Simulation summary

(001)-oriented anti-K2NiF4-type Ca4As2O surface, outermost layer Ca, subsurface As by DFT (r2SCAN) -> outward relaxation of surface Ca atoms relative to the slab center -0.09 Å
LaCO in #12, N-on-O substitution (NO) by hybrid DFT (HSE06) -> transition level (+3/-1) above E_v 2.52 eV, transition level (+3/-1) below E_c 1.90 eV